{"formula": "Ba2O", "sg": "P4/nmm", "xc": "rev-vdW-DF2", "isolated-layer ionization energy IE (work function if metallic) [eV]": 2.19, "vacuum level difference across the freestanding monolayer [eV]": 0.00, "calculated bandgap difference ΔE_g (isolated layer minus bulk crystal) [eV]": 0.00, "total magnetic moment per area of an isolated single layer [μB per nm²]": 0, "area-normalized exfoliation energy [meV Å⁻²]": 29.5}
{"formula": "Ge2Se", "sg": "Cmcm", "xc": "optB86b-vdW", "isolated-layer ionization energy IE (work function if metallic) [eV]": 4.93, "vacuum level difference across the freestanding monolayer [eV]": 0.00, "calculated bandgap difference ΔE_g (isolated layer minus bulk crystal) [eV]": 0.00, "total magnetic moment per area of an isolated single layer [μB per nm²]": 0, "area-normalized exfoliation energy [meV Å⁻²]": 24.7}
{"formula": "GeSbTe", "sg": "C2/m", "xc": "rev-vdW-DF2", "isolated-layer ionization energy IE (work function if metallic) [eV]": 4.45, "vacuum level difference across the freestanding monolayer [eV]": 0.00, "calculated bandgap difference ΔE_g (isolated layer minus bulk crystal) [eV]": 0.00, "total magnetic moment per area of an isolated single layer [μB per nm²]": 0, "area-normalized exfoliation energy [meV Å⁻²]": 27.4}